Calculated properties

Crystal; Space group; System; Functional; Remark; Result
m-ZrO2; -; F-Ga pair (F_i–Ga_Zr), charge -1, spin 1/2, about C1 symmetry, nucleus: Zr with 7 O at 2.09 to 2.29 Å and 1 F at 2.15 Å, 2.22 Å from the atom with the most spin; HSE06; this charge is never the stable one; "quadrupole coupling eQVzz/h of ⁹¹Zr -27.3 MHz; field-gradient asymmetry η 0.58; net spin on the atom (in its Voronoi cell) -0.015 electrons; net s spin on the atom (in its PAW sphere) -0.003 electrons; net p spin on the atom (in its PAW sphere) -0.001 electrons; net d spin on the atom (in its PAW sphere) -0.011 electrons"
HfZrO4; Pc, no. 7; C-Al pair (C_O–Al_Hf), polar orthorhombic phase, Hf and Zr in alternate (001) planes, charge 0, spin 1/2, on the O site with 2 Hf and 1 Zr at a mean 2.11 Å, about C1 symmetry, nucleus: Zr with 7 O at 2.03 to 2.78 Å and 1 C at 2.31 Å, 2.31 Å from the atom with the most spin; DD-PBE0 on HSE06 geometries; -; "quadrupole coupling eQVzz/h of ⁹¹Zr 23.9 MHz; net spin on the atom (in its Voronoi cell) 0.002 electrons"
zircon (ZrSiO4); -; F-F pair (F_O–F_O), charge +1, spin 1/2, about C2 symmetry, nucleus: Zr with 6 O at 2.14 to 2.33 Å and 2 F at 2.32 Å, with the most spin; DD-PBE0 on HSE06 geometries; "not checked against measurements; this charge is never the stable one"; quadrupole coupling eQVzz/h of ⁹¹Zr -30.3 MHz
w-AlN; -; Zr-Hf pair (Zr_Al–Hf_Al), charge -1, spin 1/2, about Cs symmetry, nucleus: Zr with 5 N at 2.11 to 2.67 Å, part of the defect and with the most spin; DD-PBE0 on HSE06 geometries; "not checked against measurements; the sign means little, as η is near 1"; quadrupole coupling eQVzz/h of ⁹¹Zr 26.9 MHz